We ran r2SCAN+rVV10 on a surface O atom (bonded to Zr, and to Ta of the adsorbate; 0.1 Å below the adsorbate-free surface's top heavy atom) beside intact adsorbed TaCl5 on hydroxylated monoclinic ZrO2(-111), with 4.5 bridging OH per nm² (coverage 0.75 per nm²) (remark: a bond of the surface opens) and found that its internuclear distance of the oxygen-zirconium bond is 2.16 Å and its O–Ta(ads) bond length is 1.83 Å.